1. ScTi3 (P63/mmc): r2SCAN (remark: the magnetic order is undecided) largest local moment 0.34 μ_B, net magnetization 0.00 T, absolute spin polarisation at the Fermi level 2 %, energy gain of the FM state over the most stable alternative spin configuration 0.0 meV per magnetic atom
2. AlZr3O (Pm-3m): r²SCAN+rVV10 (remark: the magnetic order is undecided) largest local moment 0.09 μ_B, net magnetization 0.10 T, absolute spin polarisation at the Fermi level 4 %, energy gain of the FM state over the most stable alternative spin configuration 1 meV per magnetic atom
3. Fe2KS3 (Cmcm): r2SCAN largest local moment 3.07 μ_B, net magnetization 0.00 T
4. manganese orthotitanate (P4322): r²SCAN+U largest local moment 4.19 μ_B, net magnetization 0.00 T, energy gain of the FM state over the most stable alternative spin configuration -42 meV per magnetic atom; vs experimental value: ordered moment = 4.9 μB (α, for Mn, Mn I site, neutron diffraction); Mn2TiO4 (spinel, Fd-3m): saturation moment per atom = 0.071 μB (4.2 K, saturation)
5. NiGd2As2 (P63/mmc): PBEsol (remark: the magnetic order is undecided) largest local moment 6.93 μ_B, net magnetization 1.60 T, absolute spin polarisation at the Fermi level 31 %, energy gain of the FM state over the most stable alternative spin configuration 0.0 meV per magnetic atom
6. NiCs2O2 (I4/mmm): r²SCAN+U largest local moment 1.34 μ_B, net magnetization 0.00 T, energy gain of the FM state over the most stable alternative spin configuration -3 meV per magnetic atom
7. CuCoMnGe2 (P3m1): r2SCAN largest local moment 3.54 μ_B, net magnetization 0.00 T, absolute spin polarisation at the Fermi level 0.00 %, energy gain of the FM state over the most stable alternative spin configuration -35 meV per magnetic atom
8. Fe3Ir (P4/mmm): r2SCAN largest local moment 3.08 μ_B, net magnetization 2.18 T, absolute spin polarisation at the Fermi level 12 %, energy gain of the FM state over the most stable alternative spin configuration 171 meV per magnetic atom